| formula | system | functional | remark | result |
|---|---|---|---|---|
| gaseous Hf(MeCp) | name: (methylcyclopentadienyl)hafnium | CCSD(T)//ωB97X-D3(BJ) | not checked against measurements; spin-contaminated | IP_vert 6.09 eV; EA_vert 0.27 eV |
| metal-to-metal interface of fcc Ir(111) with an interfacial N dose of 12.1 × 10¹⁴ at/cm² | listed from the bottom up, close-packed rows parallel, the two leads aligned | r²SCAN | an idealized interface | net charge per unit area of the N from Bader analysis -10.5 e/nm² |